DFT results

| crystal | symmetry | case | theory | calculated largest gap near E<sub>F</sub> [eV] | calculated HOMO-LUMO energy gap ΔE<sub>HL</sub> [eV] |
|---|---|---|---|---|---|
| Cd<sub>2</sub>Hg<sub>2</sub>Se<sub>3</sub>Te | P3m1 | neutral interstitial hydrogen, 32-atom supercell | HSE06 hybrid DFT | 0.217 | 0.000 |